Calculated properties

## solid LiMg(hmds)3, molecular crystal, space group P-1, Z = 2 in the primitive cell
r2SCAN+rVV10//rev-vdW-DF2 results
remark: the same calculation in rev-vdW-DF2 missed its lab check on differences between like compounds
electronic sublimation energy (no vibrational corrections): 146.3 kJ mol⁻¹
approximate solid-to-gas enthalpy change at 298 K (static energy change − 2RT): 141.4 kJ mol⁻¹

## ferroelectric o-phase (Pca21) HfO2 (111) layer between two grounded Ru (0001) contacts, 6 cation planes thick, hcp Ru strained to fit the film, abrupt single-domain model, polarization counted from cubic fluorite, with 1/2 N added for each outermost cation at its top interface, polarized toward the top interface
TASK on r2SCAN+rVV10 geometries results
remark: not checked against measurements
change in electron barrier height at the top interface relative to the stoichiometric interface: 0.21 eV

## OsSi (Pm-3m), free-standing 1.52 nm diameter [100] nanowire, 42 atoms per repeat, as Os21Si21
PBEsol on rescaled r2SCAN geometries results
remark: this method missed its lab check on elements' work functions
work function Φ: 4.80 eV

## AlN (P63mc) with C on 1.39% of the Al sites (6.7×10²⁰ cm⁻³), periodic array of neutral dopants, at the undoped r2SCAN lattice, site symmetry m, no spin-orbit coupling
r2SCAN results
remark: not checked against measurements; another form is close in energy, and other methods may prefer it; the conduction band edge is ill-defined
minority-spin energy shift of the lowest split CBM component (doped minus undoped): -0.143 eV
spectral wt. (lowest CB-edge sublevel, minority spin): 36 %
shift of the second-lowest minority-spin CBM-derived level upon doping: -0.014 eV
spectral weight of the second-lowest-energy component of the split conduction band minimum in the minority-spin channel: 56 %

## isolated Zn atom on pristine Pnma-NiSi(010) (b < a, c)
transition-state theory on r2SCAN+rVV10 results
remark: this method missed its lab check on barriers; probably depends on the cell's size; the thin slab distorts; the surface is metastable, as it has a lower form
adatom hop rate per path along the easy diffusion direction at 25 °C: 1.2e+07 s⁻¹
adatom hop rate per path along the easy diffusion direction at 100 °C: 1.4e+08 s⁻¹
adatom hop rate per path along the easy diffusion direction at 250 °C: 2.3e+09 s⁻¹
adatom hop rate per path along the easy diffusion direction at 400 °C: 1.1e+10 s⁻¹

## W (Im-3m, no. 229), silver atoms randomly occupying tungsten lattice sites, concentration of 6.0 per 100 host sites
PBEsol results
typical spacing from one silver atom to the closest other silver atom: 3.19 Å
typical interatomic distance from silver to the closest tungsten atom: 2.75 Å
typical spacing from one tungsten atom to the closest other tungsten atom: 2.69 Å

## rutile O2Sn, Zn atom occupying a Sn lattice site, charge -1, spin 1/2, about Cs symmetry, nucleus: Zn with 6 O at 2.01 to 2.28 Å, part of the defect, 2.28 Å from the atom with the most spin
HSE06 results
remark: the isotropic part lacks core polarization
⁶⁷Zn Fermi contact parameter a: -4.56 MHz
⁶⁷Zn anisotropic hyperfine constant b (A∥ = a + 2b): -0.20 MHz

## ruthenium interstitial in amorphous Hf2Si2O5N2, q = 0 e, averaged over the simulation cells
PBEsol on r2SCAN geometries results
remark: not checked against measurements; a learned potential made the glass; a lower path may be missing
barrier to diffuse 10 Å from its lowest-energy site: 2.35 eV

## 2H-MoTe2 (P63/mmc, no. 194), Pt atom occupying a Mo lattice site
r2SCAN+rVV10 with HSE06 band edges results
zero-phonon energy for electron capture at a centre of charge +1: 0.70 eV
relaxation energy for electron capture in charge state +1: 0.15 eV
avg. phonon energy (e⁻ capture at q = +1): 14 meV
Huang–Rhys factor S (lower bound, electron capture, q = +1): 10.5
classical barrier height Eb for radiationless electron capture at defect charge +1: 0.52 eV
emission FWHM at 300 K for electron capture in charge state +1: 0.21 eV

## added nitrogen atom in amorphous Ta50C25N25, in one cell, at the highest saddle of the easiest endless path, with nearby atoms Ta 2.01, C 2.06, Ta 2.09, Ta 2.13 Å away, without zero-point energy
PBEsol on rescaled r2SCAN geometries results
remark: not checked against measurements; a most stable site has a host atom moved to another place, and a lower one may have been missed; exchange with the host's own atoms wasn't searched, and may be easier; for H in metallic glasses such barriers are mostly above the measured ones; a learned potential made the glass
diffusivity activation energy (Ea): 3.00 eV

## SiH(NMe2)3 adsorbed on Si0.5Ge0.5(100)-(2×1), with one Cl on each dimer atom, coverage 0.82 per nm², intact
r2SCAN+rVV10 results
remark: not checked against measurements; the gap nearly closes, so it's sensitive to the cell and method; one random arrangement of the alloy
Ead (negative values indicate attraction to the surface): -0.51 eV

## amorphous Ga-Zn-O with Ga:Zn = 1:2, O atom (bonded to 1 Ga and 2 Zn; 3.01 Å from the defect) at an O vacancy (charge 0; the missing O was bonded to 1 Ga and 2 Zn; nearest metals Ga at 1.5 Å, Zn at 1.5 Å, Zn at 2.1 Å, Ga at 3.2 Å and Zn at 3.4 Å)
r2SCAN results
remark: not checked against measurements; a learned potential made the glass; with the core hole its sign may differ
ΔEB(O 1s, initial state) with respect to the pristine-film O average: -0.60 eV
initial-state ΔBE(O 1s) vs. the same atom without the defect: -0.04 eV

## gas-phase abstraction Si(CH3)3(N(CH3)2) + NH2 → Si(CH2)(CH3)2(N(CH3)2) + NH3
ωB97X-D3(BJ) results
molar reaction entropy ΔrS at T = 298 K and p = 1 bar: 5.4 J/(mol K)
ZPE correction to ΔH_rxn: 4.3 kJ mol⁻¹

## cyclo[CH2CH2CH2CHCHCH] adsorbed on Si/Ti-terminated Ti5Si3(0001)
r2SCAN+rVV10//rev-vdW-DF2 results
remark: the same calculation in rev-vdW-DF2 missed its lab check; run without spin, with rev-vdW-DF2's change with spin added; the program warned about an electronic state
ΔE_form (ref. CH4(g) and H2(g)): 4.42 eV

## cleavage of CH3I* into CH3* and I* on the Al/Cu-terminated (101) surface of θ-phase CuAl2
optB88-vdW//rev-vdW-DF2 results
remark: the same calculation in rev-vdW-DF2 missed its lab check
activation barrier relative to the adsorbed reactant: 0.61 eV
ETS − E(gas-phase reactant): 0.14 eV

## vapor-phase conversion of InHCl2 and SiH4 into InH2Cl and SiH3Cl by exchange of ligands
CCSD(T)//ωB97X-D3(BJ) results
remark: not checked against measurements
enthalpy change of the reaction at 298 K: 24.8 kJ mol⁻¹

## α-PdCl2(110), top Pd atom (originally bonded to 4 Cl) carrying 1 OH (the surface has 1 Cl fewer), surface area of 1.55 nm² per cell
r2SCAN+rVV10 results
Bader partial charge on the palladium atom: 0.76 e
total ligand charge by Bader partitioning: -0.41 e
outward atomic displacement of Pd: -0.05 Å
d_min(Pd–surface): 2.31 Å
number of surface bonds retained by the Pd atom: 3

## amorphous In-Ga-O with In:Ga = 1:2, 13 non-hydroxyl O atoms (those within 4 Å of the defect) at interstitial H (charge +1; as a hydroxyl; nearest metals Ga at 2.3 Å, In at 2.4 Å, In at 2.6 Å, Ga at 2.7 Å and In at 2.9 Å)
r2SCAN results
remark: not checked against measurements; a learned potential made the glass; without the cell's charged background, about 0.2 eV higher per unit of positive charge
initial-state contribution to the mean oxygen 1s binding-energy shift from the same atoms in the absence of the defect: 0.08 eV

## am-Al2O3 with a surface OH concentration of 7.2 per nm², F atom (in a molecule with no bond to the surface; bonded to C; F-C 1.31 Å; one of 4 alike) of intact adsorbed hexafluorobutadiene, adsorbate coverage of 0.90 per nm²
r2SCAN+rVV10 results
remark: one small patch, and a learned potential made the glass; the surface is metastable, as it has a lower form
height z (z = 0 at the top heavy atom of the adsorbate-free surface): -1.1 Å

## MgO(111) covered with bridging OH at 13.1 per square nanometre, band of the antisymmetric C-H stretch of CH3 bonded to N (3 modes per cell) at the reacting site after the step O-H* + Hf(NMe2)4 → O-Hf(NMe2)3* + HNMe2, in-plane cell area of 0.9 nm²
r2SCAN+rVV10 results
remark: such values missed their lab check in r2SCAN+rVV10; the product may have lower forms
harmonic freq. (intensity-weighted avg.): 3049 cm^-1
band position with Morse anharmonic correction: 2914 cm^-1
harmonic vibrational frequency upon H-to-D isotopic substitution: 2252 cm^-1

## w-AlN, Hf atom occupying an Al lattice site, charge 0, spin 1/2, about Cs symmetry, nucleus: N with 3 Al at 1.87 to 1.90 Å and 1 Hf at 2.12 Å, 2.12 Å from the atom with the most spin
HSE06 results
a_iso(¹⁴N): 14.7 MHz
¹⁴N anisotropic hyperfine constant b (A∥ = a + 2b): 1.35 MHz
¹⁴N nuclear quadrupole coupling constant: -0.81 MHz
nuclear quadrupole coupling asymmetry η: 0.01
spin-up minus spin-down electron count in the atom's Voronoi cell: 0.034 electrons
net s-electron spin within the atom's projector augmented-wave sphere: 0.005 electrons

## monoclinic HfO2, Ca atom occupying a Hf lattice site neighboring a Nb atom occupying a Hf lattice site, charge 0, spin 1/2, about C1 symmetry, nucleus: Hf with 7 O at 2.04 to 2.22 Å, 2.21 Å from the atom with the most spin
HSE06 results
remark: this charge is never the stable one; the isotropic part lacks core polarization
A_iso(¹⁷⁷Hf): -15.2 MHz
¹⁷⁷Hf anisotropic hyperfine parameter b (A∥ = a + 2b): -0.67 MHz

## product complex for the gas-phase protonolysis reaction TaH3I2 + H2 → TaH4I + HI, in the singlet electronic state
ωB97X-D3(BJ) results
Ta-I bond length (bond that breaks during the reaction): 2.78 Å
tantalum-iodine bond order from Mayer analysis for the bond that the reaction breaks: 0.59
length of the H-H bond cleaved in the reaction: 2.94 Å
MBO(H–H), bond broken by the reaction: 0.00
separation of the tantalum and hydrogen atoms between which the reaction forms a bond: 1.76 Å
Ta-H MBO (bond formed on reaction): 0.96

## clean (-111) face of ZrO2 in the monoclinic phase, C atom (bonded to H and 3 F) of intact adsorbed CHF3, adsorbate coverage of 0.75 per nm²
HSE06 ΔSCF on r2SCAN+rVV10 geometries results
remark: its lab check passed, but had no case like this; less sure, as electrons probably drifted into a level that the hole pulls down
C 1s BE (vs. E_vac of the adsorbate-free surface, one-point calibration to experiment): 298.09 eV